Simulation summary

the reaction SiHCl3* → SiCl3* + H* on Si-terminated tetragonal MoSi2(112) precovered with 19.4 Mo per nm², 1.24 nm² cell by harmonic transition-state theory on rev-vdW-DF2 (remark: this method missed its lab check on clean surfaces' barriers; the path may rise further; only an estimate, as no saddle converged; may be too fast, as any rise to the separated fragments isn't counted; further bonds break past the saddle) => reactive sticking coefficient at 300 °C (log10) 0.0
SiH3N(CH3)2* dissociation to SiH2N(CH3)2* + H* on the (100) face of Ni-terminated δ-Ni2Si, axes chosen so that b < a < c, carrying 5.7 Cl per nm², cell cross-section 1.05 nm^2 by harmonic transition-state theory on r²SCAN+rVV10//rev-vdW-DF2 (remark: the same calculation in rev-vdW-DF2 missed its lab check on clean surfaces' barriers; the layer rearranges into a higher form than its reference, and a lower one may exist; may be too fast, as any rise to the separated fragments isn't counted) => common logarithm of the reaction probability per surface collision from the gas phase at 300 °C, layer blocking not included 0.0
CH3OH(a) → CH3O(a) + H(a) on Rh(211) precovered with 1.7 hexafluoroacetylacetonato ligands/nm², 1.78 nm² cell, hfac: hexafluoroacetylacetonate by harmonic transition-state theory on RPBE//rev-vdW-DF2 (remark: the layer has a lower arrangement that the search missed; the search may have missed a lower arrangement of the layer; any barrier to entering the layer is left out) => common logarithm of the reaction probability per surface collision from the gas phase at 300 °C, layer blocking not included -7.2
the reaction N2H4* → NH2NH* + H* on Mo(321) precovered with 12.6 NH per nm², 1.11 nm² cell by harmonic transition-state theory on rev-vdW-DF2 (remark: this method missed its lab check on clean surfaces' barriers; any barrier to entering the layer is left out) => common logarithm of the reaction probability per surface collision from the gas phase at 300 °C, layer blocking not included -0.1
reaction Cu(hfac)(cod)* → Cu(cod)* + hfac* on Al-terminated θ-CuAl2(001) precovered with 3.8 C2H5 per nm², 1.83 nm² cell, cod: 1,5-cyclooctadiene, hfac: hexafluoroacetylacetonate by harmonic transition-state theory on RPBE//rev-vdW-DF2 (remark: the layer rearranges into a higher form than its reference, and a lower one may exist; may be too fast, as any rise to the separated fragments isn't counted) => common logarithm of the reaction probability per surface collision from the gas phase at 300 °C, layer blocking not included -18.9
the reaction Ir(CH2CHCH2)(CO)3* → Ir(CH2CHCH2)(CO)2* + CO* on Ir(211) precovered with 7.7 O per nm², 1.82 nm² cell by harmonic transition-state theory on optB88-vdW//rev-vdW-DF2 (remark: the same calculation in rev-vdW-DF2 missed its lab check on clean surfaces' barriers; may be too fast, as any rise to the separated fragments isn't counted) => common logarithm of the reaction probability per surface collision from the gas phase at 300 °C, layer blocking not included 0.0
SiH2Cl2(ads) → SiH2Cl(ads) + Cl(ads) on TaSi2(10-12) (Si termination, I precoverage 6.5 nm⁻²), cell cross-section 1.53 nm^2 by harmonic transition-state theory on optB88-vdW//rev-vdW-DF2 (remark: the same calculation in rev-vdW-DF2 missed its lab check on clean surfaces' barriers; the layer rearranges into a higher form than its reference, and a lower one may exist; the search may have missed a lower arrangement of the layer) => common logarithm of the reaction probability per surface collision from the gas phase at 300 °C, layer blocking not included -19.4
the reaction Ti(N(CH3)2)2Cl2* → Ti(CH3NCH2)(N(CH3)2)Cl2* + H* on Si-terminated C54-TiSi2(111) precovered with 17.6 Ti per nm², 1.36 nm² cell by harmonic transition-state theory on rev-vdW-DF2 (remark: this method missed its lab check on clean surfaces' barriers; may be too fast, as any rise to the separated fragments isn't counted) => reactive sticking coefficient at 300 °C (log10) 0.0
transfer of one hydrogen atom from Si3H8* to the surface, leaving SiH3SiH2SiH2*, on CoSi(100) (Co/Si-terminated, 3.4 preadsorbed CO/nm²), cell cross-section 1.17 nm^2 by harmonic transition-state theory on RPBE//rev-vdW-DF2 => common logarithm of the reaction probability per surface collision from the gas phase at 300 °C, layer blocking not included 0.0
reaction CO* → C* + O* on Si-terminated Mo3Si(110) precovered with 3.0 CO per nm², cell cross-section 1.35 nm^2 by harmonic transition-state theory on r²SCAN+rVV10//rev-vdW-DF2 (remark: the same calculation in rev-vdW-DF2 missed its lab check on clean surfaces' barriers; any barrier to entering the layer is left out) => common logarithm of the reaction probability per surface collision from the gas phase at 300 °C, layer blocking not included -5.9
reaction Ru(cymene)(tmm)* → Ru(CH2C(CH)CH2)(cymene)* + H* on Ru(0001) precovered with 1.9 tmm per nm², 1.59 nm² cell, cymene: p-cymene, tmm: trimethylenemethane by harmonic transition-state theory on RPBE//rev-vdW-DF2 (remark: the barrier may be too low, as DFT didn't follow the whole path; any barrier to entering the layer is left out; may be too fast, as any rise to the separated fragments isn't counted) => common logarithm of the reaction probability per surface collision from the gas phase at 300 °C, layer blocking not included -25.9
reaction Si3H8* → SiH3SiH2* + SiH3* on Si-terminated MnP-type RhSi(011) (axes b < a < c) precovered with 10.1 F per nm², cell cross-section 1.58 nm^2 by harmonic transition-state theory on r²SCAN+rVV10//rev-vdW-DF2 (remark: the same calculation in rev-vdW-DF2 missed its lab check on clean surfaces' barriers; the layer has a lower arrangement that the search missed; the surface itself rearranges; counts from the reactant's rearranged layer; the top may be too high, as its layer is in a higher form than the reactant's; may include a further rebuilding of the surface; only an estimate, as no saddle converged) => common logarithm of the reaction probability per surface collision from the gas phase at 300 °C, layer blocking not included -8.0
reaction RuF5* → RuF4* + F* on Ru/Si-terminated CsCl-type RuSi(110) precovered with 10.3 F per nm², cell cross-section 0.97 nm^2 by harmonic transition-state theory on optB88-vdW//rev-vdW-DF2 (remark: the same calculation in rev-vdW-DF2 missed its lab check on clean surfaces' barriers; the layer has a lower arrangement that the search missed; the surface itself rearranges; counts from the reactant's rearranged layer; the top may be too high, as its layer is in a higher form than the reactant's; the search may have missed a lower arrangement of the layer; may include a further rebuilding of the surface; the layer is metastable; any barrier to entering the layer is left out; no saddle was found on the path; may be too fast, as any rise to the separated fragments isn't counted) => common logarithm of the reaction probability per surface collision from the gas phase at 300 °C, layer blocking not included 0.0
SiH3N(CH3)2* → N(CH3)2* + SiH3* step on Si-terminated CoSi2(111) already holding 1.8 PF3* per nm², cell cross-section 1.12 nm^2 by harmonic transition-state theory on r²SCAN+rVV10//rev-vdW-DF2 (remark: the same calculation in rev-vdW-DF2 missed its lab check on clean surfaces' barriers; a lower path may have been missed; any barrier to entering the layer is left out; may be too fast, as any rise to the separated fragments isn't counted) => common logarithm of the reaction probability per surface collision from the gas phase at 300 °C, layer blocking not included -1.5
SiHCl2–H bond-breaking step SiH2Cl2* → SiHCl2* + H* on Si-terminated t-WSi2(112) with 9.6 CO nm⁻² preadsorbed, cell cross-section 1.24 nm^2 by harmonic transition-state theory on RPBE//rev-vdW-DF2 (remark: the layer has a lower arrangement that the search missed; the surface itself rearranges; counts from the reactant's rearranged layer; the top may be too high, as its layer is in a higher form than the reactant's; the search may have missed a lower arrangement of the layer; may include a further rebuilding of the surface; the layer is metastable; only an estimate, as no saddle converged) => common logarithm of the reaction probability per surface collision from the gas phase at 300 °C, layer blocking not included -28.1
reaction Ni(iPr-dad)2* → Ni(CH3CH(CH3)NCHCHNC(CH3)CH3)(iPr-dad)* + H* on Ni/Si-terminated NiSi(111) precovered with 2.6 H per nm², 1.54 nm² cell, iPr-dad: 1,4-diisopropyl-1,4-diazabutadiene by harmonic transition-state theory on optB88-vdW//rev-vdW-DF2 (remark: the same calculation in rev-vdW-DF2 missed its lab check on clean surfaces' barriers; any barrier to entering the layer is left out; may be too fast, as any rise to the separated fragments isn't counted) => common logarithm of the reaction probability per surface collision from the gas phase at 300 °C, layer blocking not included 0.0
Al(CH3)2Cl(ads) → Al(CH3)2(ads) + Cl(ads) on Al3Ti(110) (Al termination, Br precoverage 8.6 nm⁻²), cell cross-section 1.4 nm^2 by harmonic transition-state theory on rev-vdW-DF2 (remark: this method missed its lab check on clean surfaces' barriers; the layer has a lower arrangement that the search missed; the surface itself rearranges; counts from the reactant's rearranged layer; the top may be too high, as its layer is in a higher form than the reactant's; may include a further rebuilding of the surface; may be too fast, as any rise to the separated fragments isn't counted) => common logarithm of the reaction probability per surface collision from the gas phase at 300 °C, layer blocking not included -15.8
reaction Pt(CH3)3(Cp)* → Pt(cyclo[CCHCHCHCH])(CH3)3* + H* on Si-terminated PtSi(011) (axes b < a < c) precovered with 5.7 I per nm², cell cross-section 1.58 nm^2 by harmonic transition-state theory on r²SCAN+rVV10//rev-vdW-DF2 (remark: the same calculation in rev-vdW-DF2 missed its lab check on clean surfaces' barriers; the layer rearranges into a higher form than its reference, and a lower one may exist; may be too fast, as any rise to the separated fragments isn't counted) => common logarithm of the reaction probability per surface collision from the gas phase at 300 °C, layer blocking not included -18.5
reaction Ru(C6H6)(chd)* → Ru(chd)* + C6H6* on Al-terminated RuAl(100) precovered with 22.3 Ru per nm², 1.61 nm² cell, chd: 1,3-cyclohexadiene by harmonic transition-state theory on optB88-vdW//rev-vdW-DF2 (remark: the same calculation in rev-vdW-DF2 missed its lab check on clean surfaces' barriers; the saddle has no imaginary mode on a rigid slab; the program warned about an electronic state; the search may have missed a lower arrangement of the layer; an earlier saddle may be higher; may be too fast, as any rise to the separated fragments isn't counted) => reactive sticking coefficient at 300 °C (log10) 0.0
reaction Ti(N(CH3)2)2Cl2* → Ti(CH3NCH2)(N(CH3)2)Cl2* + H* on Al-terminated γ-TiAl(110) precovered with 5.8 C2H5 per nm², cell cross-section 1.37 nm^2 by harmonic transition-state theory on RPBE//rev-vdW-DF2 (remark: the surface itself rearranges; may include a further rebuilding of the surface; may be too fast, as any rise to the separated fragments isn't counted) => common logarithm of the reaction probability per surface collision from the gas phase at 300 °C, layer blocking not included -31.2
Al(C2H5)3* → Al(C2H5)2* + C2H5* step on a mixed Al/Co-terminated CoAl(110) slab carrying 4.4 co-adsorbed Cl per nm², cell cross-section 0.91 nm^2 by harmonic transition-state theory on r²SCAN+rVV10//rev-vdW-DF2 (remark: the same calculation in rev-vdW-DF2 missed its lab check on clean surfaces' barriers; the saddle has no imaginary mode on a rigid slab; the layer rearranges into a higher form than its reference, and a lower one may exist; the slab's lower magnetic state isn't used; may be too fast, as any rise to the separated fragments isn't counted) => common logarithm of the reaction probability per surface collision from the gas phase at 300 °C, layer blocking not included -1.0